r2SCAN+rVV10 predicts that a neutral Cu interstitial (Cu(i)) in BaAg2CuF8 in I-4 (24-atom supercell, referenced to the pure elements) (remark: doubtful: it includes the strain energy of another functional's geometry) has a formation energy of -2.06 eV.

GGA-PBEsol gives vanadium-site W (W(V)) in Ti4VGe3 in C2/c (1 out of 4) a density of states N(E) averaged over approximately EF ± 0.4 eV of 0.845 states/eV per atom.

HSE predicts that a Sc3NiGa3Ge2(10-10) slab in P-62m (11.4 Å thick film) (remark: doubtful: it includes the strain energy of another functional's geometry) has a surface formation energy of 0.99 J m⁻².

MACE-MPA-0 (machine-learned potential) predicts that Ca2MgTl4Al2 in C2/m has a polycrystalline shear modulus in the Voigt-Reuss-Hill approximation of 11.11 GPa, a modulus of elasticity (Hill average) of 29.96 GPa, a max. Γ phonon freq. (computed cell) of 197.9 cm^-1, a VRH Poisson's ratio of 0.348, an aggregate compressional wave velocity VP of 2.639 km s⁻¹ and a shear sound speed (polycrystalline) of 1.275 km s⁻¹.

r²SCAN predicts that a neutral Ge vacancy (VGe) (site 3 of 7) in SnGe11 in Pmm2 (supercell size: 24 atoms) has a density of states N(E) averaged over approximately EF ± 0.4 eV of 0.173 states/eV per atom.

optB88-vdW predicts that a neutral Ir vacancy (VIr) in La4IrPdTe2 in P2/m (32-atom supercell, referenced to the pure elements) (remark: doubtful: it includes the strain energy of another functional's geometry) has a formation energy of 1.98 eV.

r²SCAN gives a (100) film of YMnPdSi2 (about 8 Å thick) a magnetic moment per atom of 0.80 μB per atom.

rev-vdW-DF2 predicts that the (11-20) surface of In2Ga2N3As in R3m (5.3 Å film) has an EA of 4.87 eV.

mBEEF predicts that a Cd2HgSe2Te(100) slab in Imm2 (11.0 Å thick film) has an EA of 4.53 eV.

PET-MAD-S 1.6+D3(BJ) (machine-learned potential) gives MgCd3S2Te2 in Cm a bulk modulus K of 48 GPa.

HSE predicts that NaO in C2/m has a calculated band-gap energy of 4.01 eV.

r²SCAN gives a (100) thin film of Mn5Ge (thickness ≈ 7 Å) a density of states N(E) averaged over approximately EF ± 0.2 eV of 1.014 states/eV per atom, a spin polarization near the Fermi level of -17.96 % and a largest atomic spin magnetic moment of 3.848 μB.

r2SCAN+D3(BJ) predicts that Te substituting for S (site 2 of 3) in Ta2PdS6 in C2/m (1 in 18) has a unit cell dimension a of 12.10 Å, a b of 3.296 Å, a cell parameter along the c axis of 10.21 Å, an average nearest-neighbor distance at the 3-coordinate dopant site of 2.719 Å and a relative change in volume per atom of 3.771 %.

HSEsol predicts that a Zr4CuSe4S4(001) slab in F-43m (15.6 Å thick film) has a density of states N(E) averaged over approximately EF ± 0.2 eV of 0.204 states/eV per atom.

GGA-PBEsol gives the (110) surface of Sr2PdAg in P4/mmm (10.6 Å film) an electron work function of 2.53 eV.

PET-OMAD-S (machine-learned potential) gives a ScZrZn2(110) slab in P4/mmm (6.9 Å thick film) a surface formation energy of 1.52 J m⁻².

HSEsol gives the (10-10) surface of BaO in P63/mmc (3.9 Å film) an ionization potential (IP) of 3.76 eV. As measured, BaO (Fm-3m) has an ionisation energy of 5 eV (photoemission threshold).

HSEsol predicts that MgSc4AgZn2 in R-3m has a density of states N(E) averaged over approximately EF ± 0.2 eV of 0.552 states/eV per atom.

rMS-RPBEl predicts that La4Ag3Au in Pm (remark: doubtful: it includes the strain energy of another functional's geometry) has a mixing enthalpy with respect to Pnma LaAu and Pnma LaAg of -2.887 meV per atom.

PBEsol+DMFT gives Mn2ReCdGe2 in Cccm a maximum long-time d-shell magnetic moment in the paramagnetic phase of 3.126 μB and an instantaneous d-shell moment (maximum over sites) of 3.353 μB.

AM05 gives Mn substituting for In (site 1 of 2) in InSb in Cmcm (16.7% Mn) a density of states N(E) averaged over approximately EF ± 0.4 eV of 0.456 states/eV per atom, a spin polarization near the Fermi level of -7.21 %, a total spin moment per cell of 4.594 μB and a largest atomic spin magnetic moment of 4.136 μB.

r²SCAN predicts that Ge-site N (NGe) (site 1 of 2) in Ge3Si5 in I-42m (1 out of 12) has an energy of substitution of 1.68 eV.

PBEsol+D3(BJ)-ATM gives an isolated sheet of Sb2S2Te in R3m (1L) a formation enthalpy of -0.19 eV/atom.

HSE gives the (100) surface of SrCuZn3 in Cmcm (9.0 Å film) an electron work function of 3.44 eV.

r²SCAN predicts that Ba3Cu4P4 in P-3m1 has a unit cell dimension a of 4.085 Å and a cell parameter along the c axis of 16.68 Å.

HSE gives a neutral Zn-on-Mg antisite (site 1 of 3) in Mg5ZnO6 in P4/mmm (48-atom cell, from the pure elements) a formation energy of 2.75 eV.

HSE03 predicts that an In5PAs2Sb2(100) slab in I-4m2 (4.4 Å thick film) has an ionization potential (IP) of 4.93 eV.

vdW-DF2 gives the (11-20) surface of InAlPSb in P3m1 (8.5 Å film) (remark: doubtful: it includes the strain energy of another functional's geometry) a surface formation energy of 0.49 J m⁻².

HSE gives a CoPdNi3(010) slab in Cm (7.6 Å thick film) (remark: doubtful: the cells may be in different spin or electronic states, so their differences needn't come from the stated change) a density of states N(E) averaged over approximately EF ± 0.2 eV of 0.200 states/eV per atom, a spin polarization near the Fermi level of 12.21 % and a largest atomic spin magnetic moment of 2.424 μB.

vdW-DF2 predicts that N substituting for O (site 4 of 7) in Mg4Zn3O7 in Imm2 (2.86% N) has a calculated largest Eg near the Fermi energy of 1.905 eV and a calculated occupied-unoccupied gap of 0.476 eV.

SG4 gives Ti4AlAsN2 in P-6m2 a density of states N(E) averaged over approximately EF ± 0.4 eV of 0.452 states/eV per atom.

MACE-MPA-0 (machine-learned potential) gives La2FeGaC in P4/mmm an elastic stiffness coefficient c44 of 27.11 GPa, a VRH Poisson's ratio of 0.316, an aggregate compressional wave velocity VP of 4.198 km s⁻¹, a shear sound speed (polycrystalline) of 2.178 km s⁻¹ and a Debye temperature derived from elastic moduli of 262.9 K.